First-principles data

Formula  System  Theory  Remark  Valence band maximum below the vacuum level [eV]
Mo₃S₂Se₄  As dopant on a S site (AsS) (site 2 of 2) in a sheet, dopant: As, 16.7%  PBEsol  doubtful  5.29